Calculated properties

Experimentally, CoPSe (pyrite type, high-pressure modification, Pa-3) has a density of 6.29 g/cm³ (298 K, X-ray density). Within r2SCAN, CoPSe [P213] is found to have a density ρ of 6.445 g/cm3, a mean nearest-neighbor separation of 2.281 Å, a lattice parameter a of 5.583 Å and a mean bond length at the Se site for 4-fold coordination of 2.363 Å. SrNbNiAs2 [I-4m2, No. 119] was studied in r2SCAN, where its density ρ equals 6.200 g/cm3, its mean nearest-neighbor separation equals 2.668 Å, its lattice parameter a equals 3.983 Å, its c equals 13.13 Å and its average distance from the Nb site to its 4 nearest neighbors equals 2.504 Å. Within HSE06, Li5AgIn2Al4Se12 [I-4] is found to have a density ρ of 4.029 g/cm3, a mean nearest-neighbor separation of 2.459 Å, a lattice parameter a of 5.937 Å, a c of 33.39 Å, a mean bond length at the Ag site for 4-fold coordination of 2.652 Å and a mean bond length at the Li site for 4-fold coordination of 2.566 Å. Within HSE06, ordered IrBiSe0.75S0.25 [R3, No. 146] is found to have a density ρ of 12.65 g/cm3, a mean nearest-neighbor separation of 2.561 Å, a lattice parameter a of 8.834 Å, a c of 10.92 Å, a mean bond length at the Se site for 4-fold coordination of 2.579 Å and a mean bond length at the S site for 4-fold coordination of 2.529 Å. Experimentally, ZrSi (phase not stated) has a density of 5.56 g/cm³ (X-ray). Within r2SCAN, ZrSi [Pm-3m] is found to have a density ρ of 5.448 g/cm3, a mean nearest-neighbor separation of 2.869 Å, a lattice parameter a of 3.313 Å and a shortest interatomic distance involving Zr of 2.869 Å. Experiment gives MgGeN2 (Pna21) a density of 4.41 g/cm³ (X-ray density, X-ray powder diffraction). MgGeN2 [I-42d, No. 122] was studied in r2SCAN, where its density ρ equals 4.426 g/cm3, its mean nearest-neighbor separation equals 1.922 Å, its lattice parameter a equals 4.681 Å, its c equals 8.559 Å and its average distance from the N site to its 4 nearest neighbors equals 1.976 Å. Within r2SCAN, Li2PbSnCl6 [R3, No. 146] is found to have a density ρ of 3.700 g/cm3, a mean nearest-neighbor separation of 2.539 Å, a lattice parameter a of 6.949 Å, a c of 17.78 Å and an average distance from the Li site to its 6 nearest neighbors of 2.580 Å. Within HSE06, CaAg2SiS4 [I222] is found to have a density ρ of 3.974 g/cm3, a mean nearest-neighbor separation of 2.323 Å, a lattice parameter a of 6.809 Å, a b-axis lattice constant of 7.121 Å, a c of 7.104 Å and a mean nearest-neighbour distance of S of 2.129 Å.